β-silicon nitride in P63/m, #176, C_Si-P_Si complex, charge 0, spin 1/2, about C1 symmetry, nucleus: N with 1 C at 1.44 Å and 2 Si at 1.75 to 1.76 Å, 1.44 Å from the atom with the most spin | r²SCAN on HSE06 geometries (remark: in a test radical the isotropic part was over 25% off the all-electron value) | isotropic ¹⁴N hyperfine coupling a -0.31 MHz | axial ¹⁴N hyperfine coupling b (A∥ = a + 2b) 3.00 MHz
gallium(III) nitride, N_Ga, charge +3, spin 1/2, about Cs symmetry, nucleus: N with 4 Ga at 1.93 to 1.96 Å, 2.98 Å from the atom with the most spin, mean of 2 alike | HSE06 | isotropic ¹⁴N hyperfine coupling a 4.22 MHz | axial ¹⁴N hyperfine coupling b (A∥ = a + 2b) 2.37 MHz | quadrupole coupling eQVzz/h of ¹⁴N 0.16 MHz | field-gradient asymmetry η 0.32 | net spin on the atom (in its Voronoi cell) 0.041 electrons | net s spin on the atom (in its PAW sphere) 0.002 electrons
aluminum nitride, C_Al, charge -2, spin 1/2, about Cs symmetry, nucleus: N with 4 Al at 1.80 to 2.16 Å, 2.78 Å from the atom with the most spin | HSE06 (remark: this charge is never the stable one) | isotropic ¹⁴N hyperfine coupling a 12.6 MHz | axial ¹⁴N hyperfine coupling b (A∥ = a + 2b) 2.45 MHz | quadrupole coupling eQVzz/h of ¹⁴N -0.47 MHz | field-gradient asymmetry η 0.20 | net spin on the atom (in its Voronoi cell) 0.047 electrons | net s spin on the atom (in its PAW sphere) 0.005 electrons
sinoite (disilicon dinitride oxide), V_O-V_Si complex, charge -3, spin 1/2, about C1 symmetry, nucleus: N with 3 Si at 1.72 to 1.75 Å, 1.75 Å from the atom with the most spin | r²SCAN on HSE06 geometries (remark: in a test radical the isotropic part was over 25% off the all-electron value) | isotropic ¹⁴N hyperfine coupling a 34.1 MHz | axial ¹⁴N hyperfine coupling b (A∥ = a + 2b) 3.11 MHz